DFT results

We ran PBEsol on r²SCAN+rVV10 geometries on a freestanding (100)-oriented ZrO2 thin film 6 cation layers thick, cut from the ferroelectric orthorhombic Pca2_1 phase (polar axis c, 1×2 cell, bare, doped with 1 Ba for Zr and 1 O vacancy per 51 Å² cell, dopants in the outermost cation layer) (remark: the same calculation in r2SCAN+rVV10 missed its lab check; the doped film is only metastable) and found that its segregation energy of Ba from the film's middle, negative if favorable is -2.459 eV per Ba.